Simulation summary

With PBEsol+D3, we obtain for Se8S in No. 1 a mean electron effective mass of 0.11 electron masses.